Computed values

An In atom (with a share of the trapped electrons; neighbours O at 2.19, 2.33, 2.37 and 2.40 Å; nearest metal Zn at 2.68 Å; 2.04 Å from the defect) at an O vacancy holding one H (charge -1; as H on metal; the missing O was bonded to 1 In, 1 Ga and 2 Zn; nearest metals Ga at 2.0 Å, In at 2.1 Å, Zn at 2.3 Å, Zn at 2.4 Å and In at 3.6 Å) in InGaZnO4 in the amorphous phase was studied in HSE06 ΔSCF on r²SCAN geometries (remark: not checked against measurements; a learned potential made the glass; it may ionize in a larger cell; metals trap two of the electrons, and in HSE06 such forms are almost never as stable as charge +1; without the cell's charged background, about 0.2 eV higher per unit of positive charge), where its In 3d chemical shift in binding energy, referenced to the average of all In sites in the defect-free film equals -0.47 eV.